1. HfO4Si (#65), (010) face, film 9.8 angstroms in thickness: PBE (remark: doubtful: it includes the strain energy of another functional's geometry) surface formation energy 1.5 J/m^2
2. C2CrTi (#166), (11-20) face, film 5.9 angstroms in thickness: LDA (remark: doubtful) vacuum work function 4.6 eV
3. HfPdBi (I4mm), (110) surface, 7.2 Å film: r²SCAN+SOC vacuum work function 3.9 eV
4. ordered PbHf0.5Ti0.5O3 (#107), neutral H interstitial (H_i), periodic cell with 30 atoms: r²SCAN (remark: doubtful) total spin moment per cell 0.122 Bohr magnetons, largest local spin magnetic moment μ_spin 0.275 Bohr magnetons